{"formula": "LiSrWF8", "sg": "I-4, No. 82", "xc": "r²SCAN+U", "electron effective mass [m_0]": 5.70}
{"formula": "Sc3HfBi4", "sg": "Cmmm", "xc": "r²SCAN+rVV10", "Sc 3d PDOS at EF (states/eV/Sc atom)": 0.46, "Hf 5d PDOS at EF (states/eV/Hf atom)": 0.78, "Bi 6s PDOS at EF (states/eV/Bi atom)": 0.004, "Bi 6p PDOS at EF (states/eV/Bi atom)": 0.085}